Relaxed structures from a DFT study of interstitial O near the interface of monoclinic HfO2(001) on amorphous SiO2

They can include metastable forms and reference structures, such as a clean host or a free molecule. Learned potentials proposed many of the starting structures, and made any amorphous part.

A periodic cell (Hf50O179Si39, charge +2), relaxed in r2SCAN:
268
Lattice="11.4649 0 0 0.1224 11.5557 0 0 0 26.6217" pbc="T T T"
O 10.502 1.824 0.105
O 0.531 4.074 0.058
O 2.874 8.635 0.105
O 7.935 8.83 0.114
O 3.454 11.313 0.091
O 1.164 6.718 0.197
O 6.144 4.148 0.289
O 2.771 2.284 0.511
O 9.643 5.296 0.54
O 0.577 9.312 0.506
O 7.448 0.256 0.622
Hf 5.664 11.396 0.704
O 5.451 6.976 0.778
Hf 3.537 6.77 0.987
Hf 9.984 9.004 0.985
Hf 0.78 2.229 1.231
Hf 7.756 4.49 1.236
Hf 9.13 0.784 1.41
Hf 4.716 3.181 1.395
Hf 0.123 5.568 1.592
Hf 2.409 10.099 1.564
Hf 6.822 7.975 1.683
O 1.19 0.306 1.779
O 8.3 2.681 1.795
O 3.602 4.881 1.752
O 5.854 9.714 1.89
O 10.633 7.35 2.004
O 5.472 1.435 2.365
O 10.129 10.679 2.399
O 7.75 6.153 2.467
O 0.909 3.764 2.553
O 3.293 8.346 2.575
O 10.806 1.739 2.741
O 8.609 8.659 2.724
O 6.29 4.013 2.815
O 1.687 6.27 2.812
O 3.866 10.96 2.775
O 3.545 2.844 3.238
O 10.33 5.111 3.241
O 8.143 0.554 3.287
O 1.251 9.729 3.283
O 5.895 7.574 3.504
Hf 7.138 2.287 3.69
Hf 2.616 4.609 3.706
Hf 9.493 6.963 3.717
Hf 0.332 11.55 3.661
Hf 4.839 9.339 3.755
Hf 3.971 1.044 4.038
Hf 1.773 7.921 4.14
Hf 8.666 10.294 4.101
Hf 10.857 3.342 4.162
Hf 6.319 5.676 4.176
O 1.936 0.779 4.41
O 8.851 3.034 4.501
O 4.32 5.388 4.472
O 6.654 10.027 4.458
O 11.229 7.552 4.568
O 5.866 1.306 5.039
O 1.31 3.624 5.108
O 8.223 5.919 5.122
O 10.55 10.539 5.053
O 3.65 8.239 5.168
O 11.147 1.459 5.338
O 6.597 3.772 5.384
O 2.061 6.066 5.417
O 8.946 8.378 5.375
O 4.37 10.714 5.355
O 3.595 2.028 5.917
O 1.367 8.951 5.948
O 8.28 11.287 5.934
O 10.496 4.368 5.971
O 5.957 6.575 6.061
Hf 1.59 1.727 6.288
Hf 8.477 4.048 6.349
Hf 10.847 8.61 6.347
Hf 6.281 10.951 6.301
Hf 3.929 6.347 6.377
Hf 9.903 0.409 6.711
Hf 5.322 2.737 6.717
Hf 0.772 5.051 6.789
Hf 7.701 7.335 6.791
Hf 3.114 9.645 6.752
O 2.127 11.428 7.042
O 8.966 2.226 7.131
O 4.358 4.517 7.137
O 6.708 9.108 7.102
O 11.312 6.843 7.238
O 6.213 1.036 7.664
O 1.653 3.342 7.718
O 10.883 10.267 7.656
O 8.575 5.64 7.78
O 4.001 7.94 7.778
O 0.096 1.286 7.95
O 4.779 10.508 7.939
O 7.012 3.618 7.997
O 2.443 5.907 8.047
O 9.35 8.186 8.033
O 8.833 0.077 8.529
O 4.287 2.421 8.552
O 11.157 4.7 8.64
O 2.022 9.294 8.553
O 6.667 7.024 8.697
Hf 7.91 1.865 8.905
Hf 5.667 8.793 8.944
Hf 1.081 11.11 8.877
Hf 3.324 4.189 8.968
Hf 10.23 6.505 9.069
Hf 4.705 0.584 9.286
Hf 0.157 2.881 9.372
Hf 7.099 5.192 9.437
Hf 2.491 7.522 9.446
Hf 9.384 9.823 9.354
O 2.703 0.254 9.659
O 7.395 9.536 9.719
O 9.635 2.438 9.877
O 5.087 4.885 9.865
O 0.52 7.106 9.928
O 11.272 10.1 10.223
O 6.592 0.826 10.261
O 2.03 3.149 10.308
O 8.961 5.384 10.424
O 4.415 7.723 10.413
O 0.455 0.978 10.54
O 7.33 3.284 10.539
O 5.142 10.214 10.517
O 2.815 5.583 10.643
O 9.667 7.924 10.728
O 4.317 1.589 11.088
O 8.973 10.948 11.137
O 2.107 8.797 11.16
O 11.264 3.84 11.289
Hf 2.312 1.19 11.521
O 6.707 6.092 11.532
Hf 9.215 3.62 11.6
Hf 4.711 5.894 11.643
Hf 7.062 10.47 11.591
Hf 11.541 8.281 11.707
Hf 6.135 2.188 11.801
Hf 10.745 11.548 11.838
Hf 3.904 9.424 11.92
Hf 1.583 4.551 12.006
Hf 8.406 7.013 12.35
O 7.495 8.739 12.344
O 3.029 11.093 12.32
O 4.994 3.83 12.501
O 1.476 6.952 12.581
O 10.983 9.852 12.731
O 9.647 1.65 12.808
O 7.212 0.664 12.883
O 2.531 2.864 12.852
O 4.039 7.686 13.041
O 0.728 0.649 13.127
O 7.618 3.07 13.051
O 9.381 4.935 13.102
O 5.46 10.488 13.09
O 10.477 7.101 13.165
O 3.262 5.386 13.267
O 4.764 1.56 13.625
Si 3.99 3.061 13.557
O 0.534 4.908 13.644
Si 2.732 6.881 13.624
Si 8.254 1.7 13.657
Si 10.592 5.626 13.943
Si 5.039 0.018 14.264
O 8.082 6.937 14.34
O 1.604 9.822 14.266
Si 0.854 11.298 14.462
O 10.805 11.06 15.048
O 3.868 3.508 15.058
O 2.292 7.4 15.093
O 3.945 10.973 15.102
O 8.211 1.668 15.278
O 6.157 0.221 15.396
O 10.427 5.402 15.538
Si 1.586 8.798 15.539
O 8.934 9.155 15.497
O 1.558 0.43 15.696
Si 8.224 7.697 15.745
O 11.49 8.643 15.913
Si 10.332 9.796 15.961
Si 6.897 1.376 16.237
Si 2.907 11.112 16.319
O 5.996 2.725 16.409
O 6.765 7.865 16.392
Si 4.61 3.579 16.48
O 2.391 9.605 16.709
O 4.801 5.156 16.754
O 9.057 6.955 16.954
Si 10.262 5.889 17.073
O 3.543 2.975 17.52
O 10.212 10.333 17.468
O 3.427 0.316 17.579
O 0.171 6.598 17.57
O 4.571 7.709 17.638
O 7.21 0.784 17.707
Si 6.081 8.32 17.769
Si 4.225 6.141 17.908
O 6.31 9.909 17.854
O 2.642 5.962 18.091
O 10.01 4.732 18.221
Si 3.089 1.696 18.373
O 1.508 1.705 18.686
Si 1.232 6.334 18.746
Si 7.021 11.082 18.71
Si 10.042 10.607 19.029
O 4.991 5.662 19.246
O 6.657 7.703 19.169
O 10.749 0.367 19.433
O 8.461 10.679 19.371
O 1.403 7.695 19.621
O 3.972 1.738 19.709
Si 10.705 4.4 19.683
O 0.669 5.174 19.711
Si 0.377 1.486 19.824
O 10.771 9.383 19.858
O 5.942 11.383 19.871
O 11.001 2.842 19.957
Si 6.152 6.442 20.05
O 7.399 5.474 20.329
Si 0.773 8.958 20.318
O 1.854 10.129 20.457
Si 4.838 0.804 20.69
O 9.809 4.872 20.944
O 1.17 1.007 21.188
O 5.858 1.721 21.52
O 5.465 6.831 21.48
O 3.689 0.008 21.57
Si 8.338 5.028 21.566
Si 2.217 11.282 21.57
O 5.215 4.198 21.98
O 0.568 8.517 22.025
O 7.754 3.61 22.157
O 11.194 7.409 22.152
Si 6.254 3.017 22.378
Si 5.033 5.704 22.56
O 8.306 6.196 22.715
O 1.717 10.604 22.992
O 3.543 5.846 23.115
Si 0.763 9.415 23.521
O 6.061 2.494 23.91
O 5.999 5.814 23.857
O 10.758 9.822 23.941
Si 7.386 6.594 24.007
O 10.12 0.697 24.329
O 7.091 8.156 24.267
O 11.264 2.968 24.413
O 1.697 4.709 24.366
O 8.259 10.399 24.491
O 3.538 1.426 24.592
Si 3.213 5.183 24.565
O 1.353 8.41 24.601
O 10.686 5.475 24.762
Si 9.77 10.779 24.81
Si 4.809 2.438 24.905
O 4.122 3.891 24.947
Si 0.328 4.351 25.068
Si 11.099 1.599 25.205
O 8.127 6.022 25.34
Si 7.257 9.4 25.302
O 1.128 1.021 25.648
O 3.437 6.23 25.726
O 5.935 10.196 25.733
Si 9.678 6.206 25.783
Si 2.757 1.08 25.976
O 10.143 7.719 25.999
Si 1.379 8.206 26.219
O 5.218 1.833 26.378
O 9.957 10.758 26.421

A periodic cell (Hf50O179Si39, charge -1, net moment 1 μB), relaxed in r2SCAN:
268
Lattice="11.4649 0 0 0.1224 11.5557 0 0 0 26.6217" pbc="T T T"
O 10.516 1.868 0.126
O 0.666 4.073 0.079
O 2.879 8.653 0.091
O 7.953 9.058 0.143
O 3.454 11.319 0.064
O 1.188 6.761 0.246
O 6.132 4.148 0.32
O 7.965 6.491 0.316
O 2.817 2.286 0.533
O 9.752 5.102 0.545
O 0.583 9.328 0.507
O 7.452 0.296 0.615
Hf 5.699 11.361 0.674
O 5.338 7.032 0.868
Hf 3.437 6.751 1.009
Hf 9.982 9.024 0.959
Hf 0.81 2.243 1.232
Hf 7.727 4.537 1.277
Hf 9.127 0.812 1.402
Hf 4.735 3.17 1.397
Hf 2.424 10.105 1.54
Hf 0.13 5.567 1.583
Hf 6.889 7.877 1.595
O 1.209 0.314 1.774
O 8.318 2.69 1.831
O 3.593 4.853 1.768
O 5.889 9.681 1.843
O 10.613 7.329 2
O 5.489 1.435 2.376
O 10.138 10.703 2.409
O 0.924 3.771 2.57
O 3.29 8.365 2.574
O 7.79 6.097 2.66
O 8.625 8.656 2.728
O 3.897 10.961 2.747
O 10.837 1.75 2.752
O 6.276 4.018 2.847
O 1.73 6.281 2.805
O 8.153 0.557 3.292
O 3.552 2.833 3.262
O 10.389 5.131 3.293
O 1.262 9.737 3.269
O 5.946 7.566 3.494
Hf 0.348 11.553 3.646
Hf 7.167 2.297 3.674
Hf 2.641 4.604 3.699
Hf 9.51 6.97 3.73
Hf 4.898 9.317 3.693
Hf 4.004 1.028 4.023
Hf 1.803 7.938 4.124
Hf 8.692 10.292 4.077
Hf 10.88 3.348 4.164
Hf 6.344 5.684 4.216
O 1.959 0.772 4.41
O 6.682 10.04 4.445
O 8.872 3.047 4.521
O 4.333 5.396 4.485
O 11.26 7.572 4.565
O 5.889 1.309 5.043
O 1.332 3.623 5.118
O 10.571 10.54 5.05
O 8.259 5.926 5.205
O 3.679 8.232 5.154
O 11.169 1.456 5.344
O 4.399 10.705 5.329
O 6.622 3.776 5.407
O 2.069 6.073 5.42
O 8.971 8.386 5.384
O 3.62 2.021 5.92
O 1.394 8.974 5.925
O 8.304 11.288 5.932
O 10.524 4.356 5.998
O 5.973 6.589 6.088
Hf 1.616 1.726 6.277
Hf 10.88 8.617 6.333
Hf 6.303 10.955 6.278
Hf 8.502 4.052 6.362
Hf 3.94 6.354 6.372
Hf 9.925 0.406 6.703
Hf 5.339 2.736 6.712
Hf 3.144 9.647 6.724
Hf 0.797 5.053 6.787
Hf 7.733 7.337 6.805
O 2.163 11.434 7.041
O 8.991 2.222 7.14
O 4.376 4.519 7.137
O 6.732 9.115 7.097
O 11.332 6.848 7.237
O 10.905 10.27 7.649
O 6.237 1.04 7.663
O 1.677 3.345 7.721
O 8.604 5.64 7.82
O 4.027 7.953 7.77
O 4.803 10.518 7.927
O 0.126 1.284 7.952
O 7.039 3.621 8.009
O 2.468 5.917 8.047
O 9.374 8.189 8.037
O 8.854 0.076 8.529
O 2.032 9.291 8.505
O 4.305 2.424 8.55
O 11.185 4.705 8.648
O 6.693 7.032 8.707
Hf 7.936 1.864 8.902
Hf 5.69 8.803 8.933
Hf 1.115 11.103 8.866
Hf 3.343 4.199 8.968
Hf 10.256 6.51 9.07
Hf 4.732 0.589 9.278
Hf 0.187 2.883 9.368
Hf 7.126 5.198 9.446
Hf 2.52 7.554 9.444
Hf 9.407 9.825 9.35
O 2.733 0.239 9.668
O 7.415 9.54 9.717
O 9.661 2.433 9.878
O 5.114 4.884 9.862
O 0.556 7.104 9.922
O 11.286 10.117 10.207
O 6.615 0.828 10.258
O 2.047 3.162 10.305
O 8.986 5.393 10.447
O 4.449 7.725 10.396
O 0.483 0.981 10.542
O 7.358 3.286 10.545
O 5.159 10.223 10.511
O 2.846 5.59 10.64
O 9.712 7.924 10.719
O 4.342 1.607 11.075
O 2.135 8.847 11.107
O 8.989 10.949 11.14
O 11.278 3.851 11.273
Hf 2.338 1.194 11.519
O 6.726 6.099 11.524
Hf 9.241 3.616 11.601
Hf 4.724 5.913 11.627
Hf 7.083 10.447 11.596
Hf 0.141 8.259 11.698
Hf 6.154 2.184 11.793
Hf 10.771 11.531 11.824
Hf 3.877 9.459 11.897
Hf 1.581 4.577 12.025
Hf 8.439 7.008 12.34
O 7.55 8.739 12.35
O 3.057 11.14 12.366
O 5.023 3.836 12.498
O 1.485 6.891 12.575
O 11.026 9.836 12.716
O 9.658 1.643 12.811
O 2.552 2.872 12.838
O 7.228 0.656 12.886
O 4.032 7.713 13.01
O 0.714 0.657 13.139
O 7.624 3.064 13.058
O 9.389 4.91 13.114
O 10.502 7.064 13.144
O 5.488 10.482 13.092
O 3.308 5.391 13.276
Si 4.008 3.069 13.536
O 4.791 1.568 13.609
Si 2.738 6.884 13.59
Si 8.264 1.696 13.654
O 0.518 4.785 13.662
Si 10.627 5.59 13.926
Si 5.047 0.021 14.241
O 8.07 6.907 14.32
O 1.622 9.823 14.259
Si 0.849 11.287 14.454
O 3.859 3.467 15.051
O 2.325 7.404 15.074
O 3.949 10.991 15.088
O 10.808 11.028 15.058
O 8.207 1.675 15.281
O 6.145 0.239 15.397
O 10.463 5.451 15.531
Si 1.616 8.794 15.525
O 8.963 9.102 15.502
O 1.548 0.423 15.694
Si 8.197 7.666 15.715
O 11.523 8.622 15.902
Si 10.352 9.758 15.971
Si 6.888 1.389 16.236
O 6.73 7.91 16.328
Si 2.911 11.119 16.302
O 5.992 2.747 16.424
Si 4.591 3.587 16.469
O 4.736 5.179 16.701
O 2.416 9.607 16.694
O 8.95 6.877 16.948
Si 10.219 5.886 17.06
O 3.531 2.993 17.525
O 10.223 10.281 17.48
O 3.436 0.333 17.555
O 11.503 6.68 17.644
O 4.53 7.736 17.563
O 7.199 0.787 17.705
Si 6.048 8.326 17.716
Si 4.125 6.181 17.829
O 6.298 9.909 17.861
O 2.535 6.046 17.978
O 10.021 4.656 18.139
Si 3.084 1.699 18.366
O 1.506 1.701 18.678
Si 7.026 11.08 18.711
Si 1.168 6.398 18.753
Si 10.068 10.561 19.048
O 6.606 7.649 19.092
O 4.84 5.679 19.185
O 10.748 0.356 19.41
O 8.469 10.67 19.353
Si 10.703 4.367 19.615
O 3.981 1.74 19.69
O 0.657 5.157 19.658
O 1.372 7.702 19.667
Si 0.382 1.46 19.826
O 11.003 2.824 19.949
O 10.768 9.366 19.897
O 5.954 11.392 19.877
Si 6.061 6.394 19.958
O 7.272 5.351 20.147
Si 0.745 8.919 20.503
O 1.829 10.135 20.451
Si 4.83 0.806 20.69
O 9.742 4.887 20.805
O 1.177 1.007 21.185
Si 8.26 5.052 21.398
O 5.418 6.815 21.39
O 5.846 1.751 21.499
O 3.683 0.012 21.556
Si 2.201 11.251 21.587
O 5.193 4.218 21.995
O 7.73 3.667 22.107
O 0.55 8.498 22.056
Si 6.244 3.042 22.37
O 8.186 6.36 22.372
Si 5.02 5.743 22.542
O 1.725 10.62 23.021
O 3.546 5.885 23.124
Si 0.75 9.346 23.422
O 6.031 5.944 23.779
Si 7.472 6.647 23.821
O 6.091 2.491 23.892
O 10.786 9.844 23.958
O 10.171 0.747 24.327
O 1.736 4.651 24.341
O 7.269 8.171 24.306
O 11.204 3.065 24.457
O 8.303 10.495 24.472
O 3.548 1.459 24.577
Si 3.23 5.187 24.569
O 1.338 8.41 24.596
O 8.372 5.786 24.833
Si 9.832 10.819 24.808
Si 4.838 2.447 24.902
O 4.189 3.915 24.898
O 10.825 5.626 24.942
Si 0.368 4.417 25.113
Si 11.106 1.675 25.22
Si 7.322 9.482 25.291
O 5.944 10.231 25.645
O 1.148 1.125 25.664
O 3.435 6.205 25.745
Si 9.565 6.198 25.882
Si 2.786 1.109 25.972
O 10.077 7.728 26.039
Si 1.378 8.232 26.2
O 5.229 1.824 26.364
O 10.004 10.811 26.423

A periodic cell (Hf50O179Si39), relaxed in r2SCAN:
268
Lattice="11.4649 0 0 0.1224 11.5557 0 0 0 26.6217" pbc="T T T"
O 10.505 1.871 0.108
O 0.542 4.097 0.102
O 2.898 8.613 0.134
O 8.003 8.908 0.134
O 3.431 11.283 0.067
O 1.215 6.737 0.226
O 6.087 3.976 0.276
O 6.443 6.578 0.271
O 2.773 2.262 0.513
O 9.627 5.336 0.542
O 0.608 9.327 0.508
O 7.444 0.235 0.673
Hf 5.673 11.358 0.676
Hf 10.018 9.059 0.977
Hf 3.284 6.697 1.106
Hf 0.78 2.233 1.242
Hf 7.634 4.583 1.192
O 5.377 6.662 1.288
Hf 9.109 0.851 1.413
Hf 4.673 3.122 1.381
Hf 0.067 5.574 1.618
Hf 2.427 10.101 1.563
O 3.466 4.771 1.738
Hf 6.919 7.972 1.712
O 1.202 0.312 1.788
O 8.296 2.768 1.781
O 5.792 9.625 1.82
O 10.634 7.378 2.021
O 5.471 1.436 2.375
O 10.127 10.718 2.405
O 0.888 3.772 2.578
O 7.806 6.15 2.585
O 3.305 8.329 2.601
O 8.617 8.693 2.728
O 10.816 1.749 2.75
O 6.256 4.066 2.8
O 1.721 6.29 2.77
O 3.886 10.961 2.766
O 8.173 0.623 3.304
O 3.546 2.83 3.29
O 10.371 5.15 3.292
O 1.26 9.733 3.277
O 6.009 7.649 3.61
Hf 0.223 0.004 3.662
Hf 7.14 2.35 3.665
Hf 2.619 4.585 3.715
Hf 9.491 6.988 3.747
Hf 4.868 9.332 3.752
Hf 3.997 1.027 4.053
Hf 8.679 10.346 4.094
Hf 10.861 3.347 4.181
Hf 6.332 5.707 4.189
Hf 1.781 7.939 4.159
O 1.948 0.773 4.422
O 4.313 5.444 4.433
O 6.662 10.128 4.406
O 8.854 3.074 4.505
O 11.246 7.565 4.58
O 5.886 1.34 5.041
O 1.319 3.625 5.125
O 10.564 10.557 5.054
O 8.245 5.943 5.178
O 3.662 8.251 5.174
O 11.156 1.473 5.344
O 6.601 3.801 5.376
O 2.054 6.076 5.407
O 8.955 8.406 5.375
O 4.387 10.72 5.351
O 3.609 2.012 5.937
O 1.375 8.978 5.935
O 8.297 11.294 5.942
O 10.507 4.369 5.993
O 5.96 6.556 6.096
Hf 1.604 1.733 6.298
Hf 6.295 10.976 6.295
Hf 8.482 4.068 6.36
Hf 3.931 6.359 6.377
Hf 10.856 8.626 6.351
Hf 9.918 0.422 6.723
Hf 5.331 2.751 6.717
Hf 0.781 5.064 6.803
Hf 7.708 7.347 6.803
Hf 3.125 9.656 6.756
O 2.143 11.44 7.05
O 8.972 2.236 7.13
O 4.342 4.518 7.113
O 6.703 9.12 7.073
O 11.32 6.859 7.241
O 6.225 1.047 7.661
O 1.662 3.35 7.726
O 10.892 10.277 7.656
O 8.589 5.649 7.804
O 4.015 7.953 7.775
O 4.789 10.526 7.936
O 0.11 1.291 7.957
O 7.018 3.632 7.994
O 2.453 5.922 8.042
O 9.356 8.199 8.033
O 8.845 0.091 8.533
O 2.021 9.3 8.518
O 4.304 2.44 8.556
O 11.172 4.715 8.645
O 6.689 7.048 8.703
Hf 7.922 1.878 8.908
Hf 5.674 8.812 8.944
Hf 1.1 11.113 8.887
Hf 3.33 4.207 8.976
Hf 10.24 6.52 9.08
Hf 4.716 0.6 9.29
Hf 0.173 2.894 9.383
Hf 7.114 5.211 9.449
Hf 9.395 9.833 9.362
Hf 2.507 7.555 9.461
O 2.718 0.257 9.672
O 7.4 9.555 9.71
O 9.646 2.448 9.871
O 5.102 4.904 9.85
O 0.541 7.108 9.926
O 11.275 10.126 10.214
O 6.605 0.84 10.256
O 2.04 3.174 10.312
O 8.978 5.395 10.435
O 4.443 7.736 10.398
O 7.343 3.297 10.54
O 5.146 10.232 10.515
O 0.47 0.992 10.552
O 2.838 5.602 10.64
O 9.699 7.931 10.723
O 4.33 1.609 11.083
O 2.125 8.845 11.116
O 8.979 10.953 11.143
O 11.266 3.86 11.274
Hf 2.325 1.206 11.538
O 6.721 6.105 11.524
Hf 9.228 3.625 11.604
Hf 4.716 5.919 11.633
Hf 7.07 10.458 11.602
Hf 0.129 8.258 11.713
Hf 6.144 2.192 11.799
Hf 10.762 11.535 11.839
Hf 3.869 9.464 11.908
Hf 1.57 4.587 12.039
Hf 8.426 7.02 12.367
O 7.53 8.747 12.351
O 3.04 11.142 12.363
O 5.015 3.847 12.487
O 1.475 6.883 12.576
O 11.009 9.835 12.721
O 9.649 1.653 12.804
O 7.22 0.663 12.884
O 2.548 2.883 12.855
O 4.023 7.711 13.011
O 0.707 0.658 13.15
O 7.616 3.07 13.057
O 9.371 4.922 13.114
O 5.475 10.498 13.09
O 10.494 7.066 13.158
O 3.299 5.391 13.275
Si 4.008 3.09 13.547
O 4.785 1.584 13.619
Si 2.728 6.884 13.596
Si 8.258 1.701 13.655
O 0.499 4.783 13.667
Si 10.609 5.588 13.942
Si 5.042 0.033 14.248
O 8.077 6.927 14.346
O 1.61 9.821 14.265
Si 0.845 11.29 14.468
O 3.899 3.52 15.055
O 2.308 7.399 15.076
O 3.943 10.998 15.088
O 10.801 11.035 15.062
O 8.21 1.672 15.278
O 6.147 0.237 15.398
O 10.441 5.424 15.545
Si 1.603 8.79 15.532
O 8.947 9.127 15.525
O 1.546 0.416 15.709
Si 8.216 7.675 15.75
O 11.51 8.627 15.913
Si 10.346 9.771 15.986
Si 6.898 1.38 16.241
Si 2.912 11.109 16.311
O 6.004 2.734 16.437
O 6.752 7.866 16.388
Si 4.612 3.583 16.489
O 2.42 9.595 16.695
O 4.786 5.161 16.779
O 9.014 6.915 16.972
Si 10.253 5.886 17.078
O 3.53 2.969 17.509
O 10.236 10.298 17.494
O 3.439 0.312 17.568
O 0.123 6.631 17.613
O 4.56 7.718 17.636
O 7.221 0.776 17.705
Si 6.075 8.316 17.767
Si 4.182 6.158 17.912
O 6.321 9.902 17.867
O 2.598 6 18.071
O 10.022 4.692 18.195
Si 3.088 1.685 18.366
O 1.512 1.69 18.683
Si 7.043 11.075 18.716
Si 1.204 6.381 18.777
Si 10.076 10.565 19.065
O 6.642 7.68 19.165
O 4.922 5.679 19.266
O 10.754 0.356 19.439
O 8.479 10.669 19.372
O 3.988 1.737 19.688
Si 10.716 4.375 19.659
O 0.664 5.173 19.707
O 1.382 7.709 19.665
Si 0.392 1.46 19.836
O 10.775 9.365 19.909
O 5.961 11.385 19.874
O 11.02 2.826 19.958
Si 6.119 6.427 20.044
O 7.349 5.423 20.285
Si 0.755 8.922 20.504
O 1.838 10.139 20.459
Si 4.838 0.8 20.683
O 9.785 4.854 20.894
O 1.192 1.014 21.198
O 5.857 1.742 21.492
Si 8.319 5.024 21.517
O 5.47 6.826 21.486
O 3.697 0.012 21.561
Si 2.216 11.257 21.588
O 5.195 4.202 22.022
O 0.567 8.499 22.063
O 7.74 3.627 22.162
Si 6.244 3.015 22.384
Si 5.056 5.718 22.594
O 8.314 6.245 22.606
O 1.744 10.628 23.03
O 3.601 5.898 23.218
Si 0.775 9.353 23.419
O 6.072 5.832 23.845
O 6.065 2.441 23.9
Si 7.457 6.621 23.948
O 10.814 9.843 23.977
O 10.136 0.743 24.326
O 7.196 8.177 24.258
O 11.321 3.007 24.433
O 1.794 4.732 24.474
O 8.309 10.444 24.505
O 3.5 1.434 24.564
O 1.373 8.414 24.598
Si 3.314 5.203 24.665
O 10.797 5.528 24.789
Si 9.834 10.804 24.811
Si 4.811 2.392 24.899
O 4.186 3.868 24.954
Si 0.398 4.376 25.109
Si 11.113 1.632 25.211
O 8.247 5.986 25.206
Si 7.325 9.422 25.303
O 1.121 1.037 25.676
O 5.968 10.178 25.703
Si 9.733 6.229 25.775
O 3.602 6.198 25.86
Si 2.757 1.065 25.963
O 10.183 7.74 26.015
Si 1.4 8.235 26.195
O 5.171 1.72 26.353
O 10.006 10.811 26.428
